Computed values

Crystal & Case & Method & Remark & Result \\
\hline
clean Mo(110) & reaction phenol → C6H5O* + H* (by C-H scission), surface cell area 1.12 nm² & r²SCAN+rVV10 & not checked against measurements & reaction energy (from the separated reactants to the adsorbed products) -2.99 eV \\
CH$_2$C(CH)O(ads) → CH$_2$C(C)O(ads) + H(ads) on the Ru(0001) surface & - & r²SCAN+rVV10//rev-vdW-DF2 & not checked against measurements & reaction energy (each species adsorbed separately) -0.33 eV \\
bond scission step SiCl$_3$OC(CH$_3$)(CHC(CH$_3$)(O))* → SiCl$_2$OC(CH$_3$)(CHC(CH$_3$)(O))* + Cl* on the Ru/Si termination of CsCl-type RuSi(110) & - & rev-vdW-DF2 & not checked against measurements; a lower, chelated state may have been missed & reaction energy (each species adsorbed separately) -0.93 eV \\
bare C54-TiSi2(001) & reaction Hf(NMe2)4 → C8H23HfN4* + H* (by C-H scission; Hf(NMe2)4 = tetrakis(dimethylamido)hafnium), 1.57 nm² cell & r²SCAN+rVV10 & not checked against measurements; the slab has a lower form & reaction energy (from the separated reactants to the adsorbed products) -2.67 eV \\
reaction Al(iPr-amd)* → Al* + iPr-amd* on Al/Ni-terminated NiAl(110) & iPr-amd: N,N'-diisopropylacetamidinate & optB88-vdW//rev-vdW-DF2 & this method puts whole depositions too far uphill & reaction energy (each species adsorbed separately) 1.28 eV \\
CH$_2$NH$_2$(ads) → CH$_2$NH(ads) + H(ads) on the W(110) surface & - & rev-vdW-DF2 & not checked against measurements & reaction energy (each species adsorbed separately) -0.90 eV \\
reaction NbH(Cp)* → NbH* + (Cp)* on Si-terminated NbSi2(10-12) & - & optB88-vdW//rev-vdW-DF2 & this method puts whole depositions too far uphill; the surface itself rearranges & reaction energy (each species adsorbed separately) 2.11 eV \\
the reaction SiH3OC(CH3)(CHC(CH3)(O))* → SiH2OC(CH3)(CHC(CH3)(O))* + H* on Si-terminated PtSi(011) (axes b < a < c) & - & RPBE//rev-vdW-DF2 & not checked against measurements; a lower, chelated state may have been missed & reaction energy (each species adsorbed separately) -0.75 eV \\
decomposition of *CCC to *C2 and *C over IrSi(011) with Si termination (axis convention b < a < c) & - & RPBE//rev-vdW-DF2 & not checked against measurements & reaction energy (each species adsorbed separately) 0.77 eV \\
the reaction CH3NCH* → CH3N* + CH* on Al/Co-terminated CoAl(110) & - & optB88-vdW//rev-vdW-DF2 & not checked against measurements & reaction energy (each species adsorbed separately) -0.18 eV \\
decomposition AlH$_3$* → AlH$_2$* + H* over Al-terminated γ-TiAl(110) & - & r²SCAN+rVV10//rev-vdW-DF2 & this method puts whole depositions too far uphill; the slab's lower magnetic state isn't used & reaction energy (each species adsorbed separately) -0.47 eV \\
dimer-reconstructed clean (100) surface of germanium, p(2×2) with buckled dimers & etch step (*Ge)2(*GeF)GeF → (*Ge)2GeF2 + *Ge (F moving from its neighbour; once the site has reacted with 1 F2), 1.28 nm² supercell & RPBE//r²SCAN+rVV10 & not checked against measurements & reaction energy 1.15 eV \\